[HSE06] BaSn2O3 in Pca21: calculated largest spacing between adjacent energy levels near the Fermi level = 1.921 eV, calculated gap between the highest occupied and lowest unoccupied levels = 1.921 eV